First-principles data

Task: estimate the r2SCAN+rVV10 result for one CH4 molecule in amorphous SiO2 of low density (remark: not checked against measurements; the glass is a bond-switching model).
Answer: E_sol (most stable site, vs. free gas, < 0 if bound, median of 5 cells) -0.30 eV and solution energy E_sol including ZPE at the lowest-energy site (vs. the free gas, negative = bound, median of 5 cells) -0.25 eV